Computed values

Q: What does PET-OMAD-S (machine-learned potential) give for Hf2ZrTiO8 [P-42m] (-1% biaxial strain in the (001) plane)?
A: The strain energy per atom is 2.797 meV per atom and the average in-plane normal stress (+ tensile, − compressive) is -4.338 GPa.

Q: What does DFT-PBEsol give for In₄Al₂P₃Sb₃ [P3m1] (+1.5% uniaxial deformation along [0001])?
A: The strain energy per atom is 1.788 meV per atom and the uniaxial tensile stress (negative in compression) is 1.378 GPa.

Q: What does DFT (LDA) give for ordered Sn₀.₅₆₂₅Si₀.₄₃₇₅ [Cm] ((001)-plane biaxial strain: +2.4%)?
A: The strain energy per atom is 9.509 meV per atom and the average in-plane normal stress (+ tensile, − compressive) is 2.318 GPa.

Task: estimate the PET-MAD-S 1.6+D3(BJ) (machine-learned potential) result for Bi₈Te₉ [R3̄m] ((0001)-plane biaxial strain: +2.25%).
Answer: strain energy per atom 4.801 meV per atom and average in-plane normal stress (+ tensile, − compressive) 0.959 GPa

Task: estimate the DFT-r2SCAN result for hexagonal lithium phosphide ((0001) plane strained biaxially by +3%, remaining dimensions unchanged).
Answer: strain energy per atom 9.466 meV per atom and average in-plane normal stress (+ tensile, − compressive) 3.219 GPa

Task: estimate the PET-MAD-S 1.6 (machine-learned potential) result for Al₅InN₄As₂ [Cm] (-2.4% uniaxial deformation along [001]).
Answer: strain energy per atom 3.931 meV per atom and uniaxial tensile stress (negative in compression) -3.548 GPa

Q: What does PET-OMat-S (machine-learned potential) give for CoPtGeSi [Pm] ((001)-plane biaxial strain: -0.75%)?
A: The strain energy per atom is 1.391 meV per atom and the average in-plane normal stress (+ tensile, − compressive) is -2.102 GPa.

Task: estimate the WC result for Pb2SSe [Pmm2] (-0.5% uniaxial strain along [010]) (remark: doubtful).
Answer: strain energy per atom 0.307 meV per atom and uniaxial tensile stress (negative in compression) -0.720 GPa

Task: estimate the DFT-PBEsol result for Sr2HfTiO6 [Pmm2] (+1.5% biaxial strain in the (010) plane).
Answer: strain energy per atom 4.952 meV per atom and average in-plane normal stress (+ tensile, − compressive) 4.178 GPa

Task: estimate the PET-MAD-S 1.6 (machine-learned potential) result for vaesite (nickel disulfide) ((001)-plane biaxial strain: +2%).
Answer: strain energy per atom 3.849 meV per atom and average in-plane normal stress (+ tensile, − compressive) 2.209 GPa

Task: estimate the SevenNet-l3i5 (machine-learned potential) result for ordered EuSe₀.₅Te₀.₅ [R3̄m] ((0001) plane strained biaxially by +1.6%, remaining dimensions unchanged).
Answer: strain energy per atom 3.433 meV per atom and average in-plane normal stress (+ tensile, − compressive) 1.032 GPa

Task: estimate the GFN1-xTB (tight binding) result for β-tin [I4₁/amd] ((110)-plane biaxial strain: +0.5%).
Answer: strain energy per atom 0.582 meV per atom and average in-plane normal stress (+ tensile, − compressive) 0.927 GPa

Task: estimate the DFT-PBE result for Pt₆GeSi₂ [P6̄2m] ((0001) plane strained biaxially by +2%, remaining dimensions unchanged) (remark: doubtful).
Answer: strain energy per atom 13.50 meV per atom

Q: What does DFT-PBE give for wurtzite CdSe [P63mc] (-1.6% biaxial strain in the (11-20) plane)?
A: The strain energy per atom is 2.991 meV per atom and the average in-plane normal stress (+ tensile, − compressive) is -0.990 GPa.

Q: What does PET-MAD-S 1.6 (machine-learned potential) give for PtRh₂Ni₃Al₆ [Pmm2] ((100)-plane biaxial strain: +1.5%)?
A: The strain energy per atom is 2.951 meV per atom and the average in-plane normal stress (+ tensile, − compressive) is 2.597 GPa.

Task: estimate the SevenNet-0 (machine-learned potential) result for magnesium phosphide [Pn3̄m] ((111) plane strained biaxially by +1.5%, remaining dimensions unchanged).
Answer: strain energy per atom 3.931 meV per atom and average in-plane normal stress (+ tensile, − compressive) 1.817 GPa